First-principles data

Crystal, Symmetry, Case, Functional, Remark, Result
tetragonal Co₂ZrP₂, I4/mmm, -, PBEsol+SOC, -, DOS near EF (about ±0.2 eV) 0.484 states/eV per atom; largest on-site spin moment 0.499 μB; largest orbital moment magnitude on any atom 0.019 μB
rhombohedral Al₂GaSc₂N₅, R3m, constrained to the Sc₂InAl₂N₅ lattice, r²SCAN, -, static εr 65
monoclinic HgNa₂SiS₃Se, Cm, -, PBEsol+D3, -, ΔHf -0.8 eV atom⁻¹
tetragonal SnSi₆C₇, I4̄m2, -, r²SCAN, -, unit-cell parameter a 3.144 Å; c lattice constant 31.30 Å; volumetric mass density 3.986 g/cm³; average nearest-neighbor distance ⟨dNN⟩ 1.913 Å
trigonal TiHf₂Te₆, P3̄m1, under biaxial strain of +1% in the (0001) plane, rVV10, without LO-TO splitting, highest-frequency Γ mode without LO–TO splitting 226 cm-1
orthorhombic B₃AlN₃As, Amm2, pressurized to 1.5 GPa, SevenNet-l3i5 (machine-learned potential), without LO-TO splitting, highest-frequency Γ mode without LO–TO splitting 1043 cm-1
tetragonal Ir₂FeMn, I4̄m2, -, PBEsol, doubtful, net magnetization 0.2 μB per atom
tetragonal Al₃P₂Sb, I4̄m2, -, PET-OMat-S (machine-learned potential), without LO-TO splitting, highest-frequency Γ mode without LO–TO splitting 402 cm-1
triclinic ordered Ta₀.₅Nb₀.₅Mo₄, P1̄, -, r²SCAN, -, average distance from Nb to its 8 nearest neighbors 2.771 Å
orthorhombic ordered Ta₁.₅Nb₀.₅Ni, Amm2, -, PBEsol, -, ΔHf -0.1 eV atom⁻¹
tetragonal SnY₂MgN₄, I4̄2m, -, r²SCAN, -, lowest q = 0 optical phonon frequency ν_opt (minus sign if imaginary) 164.9 cm-1; ⟨ε∞⟩ 5.797; n∞ (orientational average) 2.408; optical anisotropy Δn (ne − no) 0.025
trigonal SnInSb, P3m1, -, rev-vdW-DF2, -, bulk modulus K 34 GPa
MAX-phase GaTa₂C, -, under biaxial strain of -1.2% in the (0001) plane, SevenNet-l3i5 (machine-learned potential), -, mean atomic volume 14 Å³/atom
monoclinic In₂Cu₂MgS₅, Cm, -, r²SCAN, -, unit-cell parameter a 20.50 Å; b 3.956 Å; c lattice constant 5.511 Å; volumetric mass density 4.177 g/cm³; average nearest-neighbor distance ⟨dNN⟩ 2.353 Å; β (conventional cell) 105.5 deg
NaTe, C2/m, -, vdW-DF-cx, -, mean atomic volume 31 Å³/atom
orthorhombic Rh₅Ti, Cmmm, +1% [001] uniaxial strain, r²SCAN, -, DOS near EF (about ±0.2 eV) 1.027 states/eV per atom; ΔE vs. the undeformed cell 1.107 meV atom⁻¹; uniaxial normal stress (compression negative) 2.563 GPa
tetragonal CaLiN, P4₂/mmc, -, PBEsol, -, effective mass of electrons 0.28 m_e
tetragonal Al₃NiPd₂, P4/mmm, -, WC, -, computed energy gap 0.0 eV
monoclinic Rb₂GeSeTe, P2₁/m, -, SCAN+rVV10, doubtful: it includes the strain energy of another functional's geometry, ΔHf -0.8 eV atom⁻¹
Y2LuAlO6, R-3, -, r²SCAN, -, ⟨ε∞⟩ 3.986; n∞ (orientational average) 1.997; optical anisotropy Δn (ne − no) -0.133
trigonal Al₂GaP₃, P3m1, pressurized to 2 GPa, LDA, -, mean atomic volume 20 Å³/atom
tetragonal Ta₂HfN, P4/nmm, pressurized to 6 GPa, r²SCAN, without LO-TO splitting, highest-frequency Γ mode without LO–TO splitting 576 cm-1
Ge4SSe7, P3m1, -, rVV10, -, ΔHf -0.1 eV atom⁻¹
tetragonal Ru₂CaSrSiGe, P4mm, -, optB88-vdW, doubtful: it includes the strain energy of another functional's geometry, ΔH_mix relative to SrCaRu₂Ge₂ (P4mm) and SrCaRu₂Si₂ (P4mm) -4.639 meV atom⁻¹